First-principles data

Te in P3_121 | AFQMC on cohesion (against r2SCAN) | change in cohesive energy on going from DFT to auxiliary-field QMC: 0.11 eV atom⁻¹
Mg-Pt compound MgPt7 in Fm-3m, (111) surface | r2SCAN meta-GGA | specific surface energy: 1.63 J/m²
TaNiB2 in Pnma | r2SCAN meta-GGA | ρ_calc: 11.46 g/cm3 | signed distance to the hull of all other phases (positive above): -49 meV atom⁻¹ | cohesion energy: 6.92 eV atom⁻¹ | DOS(EF): 0.21 per eV per atom; vs observed: TaNiB2 (phase not stated): density = 10.1 g/cm³
titanium lead carbide Ti3PbC in Cmcm | r2SCAN meta-GGA | incompressibility: 129 GPa
lanthanum thorium silicide LaThSi3 in Cmcm | r2SCAN meta-GGA | cell volume per atom: 22.6 Å³/atom
(111)-oriented C15b Ni4MgCa surface | r2SCAN meta-GGA | specific surface energy: 1.51 J/m²
Ni-Al compound Ni5Al6 in Immm | r2SCAN meta-GGA | net magnetic moment μ: 0.00 μB per atom
calcium zirconium oxide Ca2ZrO4 in Pbam | HSE06 hybrid DFT | computed minimum direct band gap: 5.47 eV
Au-Be compound Au2Be in I4/mmm | optB86b-vdW | formation energy: -0.15 eV atom⁻¹
In3LiAs2S2 in P-4m2 | r2SCAN+rVV10 | cell volume per atom: 25.1 Å³/atom
lithium beryllium antimonide LiBeSb in P6_3mc | HSE06 hybrid DFT | computed band gap: 1.33 eV
Y6Sb5 in C2/m | r2SCAN meta-GGA | ρ_calc: 5.46 g/cm3 | signed distance to the hull of all other phases (positive above): 87 meV atom⁻¹ | cohesion energy: 4.61 eV atom⁻¹ | DOS(EF): 0.29 per eV per atom
LiCaSb in F-43m | r2SCAN meta-GGA | cell volume per atom: 29.9 Å³/atom
vanadium molybdenum oxide V3MoO6 in Pna2_1 | r2SCAN+U | net magnetic moment μ: 0.60 μB per atom
orthorhombic CoP | r2SCAN meta-GGA | formation energy: -0.51 eV atom⁻¹; vs observed: formation enthalpy = -30 kcal/mol (orthorhombic, 298 K)
silver zinc gallium telluride AgZnGaTe3 in Cm | QSGW | computed band gap: 1.44 eV